{"formula": "Mo", "sg": "Im-3m", "case": "step along [1-10] on the (110) surface, unreconstructed, one layer high, from the vicinal (7 7 -2) surface with terraces 10.9 Å wide", "xc": "RPBE on rescaled PBEsol geometries", "remark": "such dipoles came out smaller than the few measured ones", "step dipole moment per period (positive if it lowers the work function) [D]": 0.353}
{"formula": "layered hexagonal (held flat) Al0.75Sc0.25N with Y on 2.08% of the cation sites", "case": "stress-free, one quasi-random Al35Sc12YN48 cell", "xc": "HSE06 on r²SCAN+rVV10 geometries", "remark": "not checked against measurements", "highest filled level relative to the wurtzite phase's (aligned at the anions) [eV]": 1.33, "lowest empty level relative to the wurtzite phase's (aligned at the anions) [eV]": -0.43}
{"formula": "an isolated pair of neutral Ag and Ba atoms", "case": "lowest electronic state found, classical scattering by the repulsive part of the potential, by centre-of-mass energy", "xc": "scalar-relativistic MP2", "remark": "not checked against measurements; less sure, as one determinant describes the pair poorly", "momentum-transfer cross section (at 100 eV) [Å²]": 5.43, "momentum-transfer cross section (at 300 eV) [Å²]": 3.57, "momentum-transfer cross section (at 1000 eV) [Å²]": 2.06, "momentum-transfer cross section (at 3000 eV) [Å²]": 1.11}
{"formula": "first intermediate in the aqueous cleavage of the Hf-N bond of Hf(NH2)3-NHHf(NH2)3 (a cluster model of a nitrogen-rich nitride of Hf) by HF2⁻", "case": "3 further explicit waters, etchant at 1 mol/L, a path on which the metal first binds the new group; at this point: with the bond whole and a new group other than water on the metal", "xc": "ωB97M-V/SMD//B3LYP-D4", "Hf-N Wiberg bond order (bond to the leaving group)": 0.42, "intrinsic atomic orbital charge on the central Hf [e]": 1.53, "intrinsic atomic orbital charge on the leaving N [e]": -0.97}
{"formula": "gas-phase reaction Ru(thd)2(CO)2 + H2 → RuH(thd)(CO)2 + Hthd", "case": "thd: 2,2,6,6-tetramethyl-3,5-heptanedionato", "xc": "transition-state theory on r²SCAN-D4//PBE0-D3(BJ)", "remark": "not checked against measurements; oxidative addition wasn't searched", "log10 of the rate per molecule in s⁻¹ under 100 Pa of the co-reactant (200 °C)": -13.0, "log10 of the rate per molecule in s⁻¹ under 100 Pa of the co-reactant (300 °C)": -9.9, "log10 of the rate per molecule in s⁻¹ under 100 Pa of the co-reactant (400 °C)": -7.7}
{"formula": "Co segregated at the Σ9 (221)[1-10] symmetric tilt grain boundary in fcc Rh", "case": "solute concentration at the boundary of 1 atom/0.87 nm²", "xc": "DFT (r2SCAN)", "remark": "not checked against measurements; the host has moments that may be an artifact", "free-surface segregation energy from a substitutional site in bulk Rh (negative if bound) (solute at its most stable site on either fracture surface) [eV]": -0.30}
{"formula": "wurtzite AlN with 4.17% Ca on the cation sublattice and 4.17% O on the anion sublattice", "case": "zero external stress, single Al46Ca2N46O2 SQS cell, concerted ferroelectric switching via layered hexagonal geometry", "xc": "HSE06 on r²SCAN+rVV10 geometries", "theoretical band gap (at the transition state) [eV]": 4.4}
{"formula": "perovskite-type SrTiO3 in which zirconium replaces 1 of the titanium atoms in 4 formula units", "case": "P1 phase, (110) film, biaxial strain of -2%", "xc": "DFT-LDA", "remark": "not checked against measurements; for one orientation of the dopants", "strain energy relative to the stress-free cell [meV per formula unit]": 62.3, "mean in-plane stress (positive if tensile) [GPa]": -7.2}
{"formula": "monoclinic HfO2", "case": "lead on the hafnium site", "xc": "G₀W₀@r²SCAN + r²SCAN relaxation energies", "remark": "spin-orbit coupling matters here, and is left out; the host's gap may be too narrow; the carriers probably lie mostly on the host's atoms; not converged with the cell's size; not checked against measurements", "transition level above valence band (0/-2) [eV]": 3.09}
{"formula": "F-atom loss on electron ionization of gaseous BeF2 (products: BeF⁺ + F + 2 e⁻)", "xc": "CCSD(T)//ωB97X-D3(BJ)", "remark": "not checked against measurements", "thermochemical threshold energy at 0 K [eV]": 16.27}
{"formula": "B2 C1 La1 Ni2", "sg": "#139", "case": "at the r2SCAN equilibrium geometry", "xc": "DFT (r2SCAN)", "product ρλ of resistivity and mean free path (constant mean free path, along a) [×10⁻¹⁶ Ω m²]": 10.4, "product ρλ of resistivity and mean free path (constant mean free path, along c) [×10⁻¹⁶ Ω m²]": 19.9, "product ρλ of resistivity and mean free path (constant mean free path, from the conductivity's mean over directions) [×10⁻¹⁶ Ω m²]": 12.4}
{"formula": "an isolated pair of neutral Be and C atoms", "case": "lowest electronic state found, relative to the separate atoms", "xc": "scalar-relativistic MP2", "remark": "not checked against measurements", "interaction energy (0.05 Å apart) [eV]": 5144.3, "interaction energy (0.07 Å apart) [eV]": 3318.3, "interaction energy (0.1 Å apart) [eV]": 2024.8, "interaction energy (0.125 Å apart) [eV]": 1456.9, "interaction energy (0.15 Å apart) [eV]": 1094.2, "interaction energy (0.2 Å apart) [eV]": 663.5}
{"formula": "β-Si3N4", "case": "phosphorus on the nitrogen site, on N bonded to 3 Si at 1.73 Å on average, magnetization 1 μB per cell at charge +1 and 0 μB per cell at charge 0, not the lowest-energy form at charge 0", "xc": "DFT (r2SCAN)", "remark": "one charge is never the lowest (negative U); such values missed their lab check", "emission width at 0 K (electron capture at charge +1) [eV]": 0.60, "emission width at 0 K (hole capture at charge 0) [eV]": 0.55}
{"formula": "single Rh adatom on the Cu(111) surface", "xc": "transition-state theory on r²SCAN+rVV10", "remark": "this method missed its lab check on barriers; functionals disagree on its spin; only a scale, as the barrier is under 3 kT", "rate per path of hopping in the easiest direction (25 °C) [s⁻¹]": 5.9e+11, "rate per path of hopping in the easiest direction (100 °C) [s⁻¹]": 7.6e+11, "rate per path of hopping in the easiest direction (250 °C) [s⁻¹]": 1e+12, "rate per path of hopping in the easiest direction (400 °C) [s⁻¹]": 1.2e+12}
{"formula": "aqueous [Cu(NH3)3(OH)]⁺", "case": "square planar, doublet", "xc": "B3LYP-D4/C-PCM with no outer waters", "highest harmonic wavenumber [cm-1]": 3812}
{"formula": "isolated neutral Ar–Sb atom pair", "case": "minimum-energy electronic state among those found", "xc": "scalar-relativistic r²SCAN", "highest occupied orbital energy (3.25 Å apart) [eV]": -5.48, "highest occupied orbital energy (3.5 Å apart) [eV]": -5.64, "highest occupied orbital energy (3.75 Å apart) [eV]": -5.73}
{"formula": "bixbyite-structured In2O3 (111) surface without adsorbates", "case": "etch step CH3Cl(g) → CH3 (on 1 O) + Cl (on 2 In) (CH3Cl breaking its C-Cl bond), supercell cross-section 1.78 nm²", "xc": "transition-state theory on rev-vdW-DF2//r²SCAN+rVV10", "remark": "not checked against measurements", "log10 of the rate of crossing the barrier in s⁻¹ (from the gas at 1 Torr, per free site, 250 °C)": -6.1, "log10 of the rate of crossing the barrier in s⁻¹ (from the gas at 1 Torr, per free site, 600 °C)": -2.6, "log10 of the rate constant of crossing the barrier in s⁻¹ (from the adsorbed state, 25 °C)": -12.8, "log10 of the rate constant of crossing the barrier in s⁻¹ (from the adsorbed state, 250 °C)": -2.0, "log10 of the rate constant of crossing the barrier in s⁻¹ (from the adsorbed state, 600 °C)": 3.8}
{"formula": "an O vacancy in amorphous InGaZnO4 (cooled at 270 K/ps)", "case": "mean over 6 sites with 1 In + 1 Ga + 2 Zn around the O site", "xc": "hybrid DFT (HSE06)", "remark": "a learned potential made the glass; not checked against measurements; the RPA puts such levels lower in energy; some of its traps are shallow in r2SCAN, and may ionise in a larger cell", "transition level below conduction band (+2/0) [eV]": -0.11, "transition level below conduction band (+2/0, with both charges kept at one site) [eV]": -0.01}
{"formula": "gaseous HfI(NMe2)3", "xc": "PBE0-D3(BJ)", "dipole moment [D]": 3.65, "HOMO energy [eV]": -6.48, "theoretical HOMO-LUMO gap [eV]": 6.09, "zero-point energy [kJ/mol]": 643.2, "standard entropy at 298 K [J/(mol K)]": 573, "harmonic wavenumber of the strongest infrared band [cm-1]": 2979}
{"formula": "Hf0.75Zr0.25O2, orthorhombic Pbca, antipolar, V_O site fraction 3.12%, uncompensated", "case": "fully relaxed, single Hf24Zr8O62 SQS", "xc": "DFT (r2SCAN)", "remark": "not checked against measurements", "shortest edge of the pseudocubic cell [Å]": 5.017, "middle edge of the pseudocubic cell [Å]": 5.054, "longest edge of the pseudocubic cell [Å]": 5.238}
{"formula": "quartz (SiO2)", "sg": "#154", "case": "boron on the silicon site paired with carbon on the silicon site, C1 geometry, q = 0", "xc": "RPBE at r²SCAN's lattice", "bond length C-O (the shortest at the defect) [Å]": 1.209, "mean distance from B to 3 O neighbours (for the defect's B) [Å]": 1.379}
{"formula": "Au", "sg": "#225", "case": "substrate-free layer, 0.24 nm thick, parallel to the (111) plane, 1-atomic-layer slab, [1-21] transport direction, 300 K", "xc": "PBEsol on rescaled r²SCAN geometries", "remark": "not checked against measurements", "ballistic conductance per width (Fermi level shifted by -0.2 eV) [G₀/nm]": 2.71, "ballistic conductance per width (Fermi level shifted by -0.1 eV) [G₀/nm]": 2.83, "ballistic conductance per width (Fermi level shifted by +0.1 eV) [G₀/nm]": 2.91, "ballistic conductance per width (Fermi level shifted by +0.2 eV) [G₀/nm]": 2.95}
{"formula": "atomic carbon occupying a subsurface interstice of aluminum/rhodium-terminated RhAl(110)", "case": "energetically most favourable site 2.15–4.3 Å into the slab, at 1.3 C atoms per square nanometre", "xc": "rev-vdW-DF2", "vibrational frequency of C in the fixed host (lowest of three modes) [cm⁻¹]": 522, "vibrational frequency of C in the fixed host (middle of three modes) [cm⁻¹]": 540, "vibrational frequency of C in the fixed host (highest of three modes) [cm⁻¹]": 793}
{"formula": "hydroxylated monoclinic ZrO2(-111) surface (4.5 bridging OH/nm²)", "case": "surface O atom (bonded to Zr, and to Zr of the adsorbate; accepting an H bond from O; 0.4 Å above the adsorbate-free surface's top heavy atom) beside the adsorbed product of the step O-Zr(NMe2)3* + O3 → O-Zr(NMe2)2(NMeCH2-OOOH)* (earlier: Zr(NMe2)4 binds at O-H and loses NMe2 as HNMe2), areal coverage of 0.75 per square nanometer", "xc": "HSE06 ΔSCF on r²SCAN+rVV10 geometries", "remark": "its lab check passed, but had no case like this; the product may have lower forms", "core-level O 1s binding energy (from the vacuum level of the adsorbate-free surface, calibrated to one measured line) [eV]": 534.40, "core-level O 1s binding-energy shift (relative to the substrate's own line) [eV]": -0.23}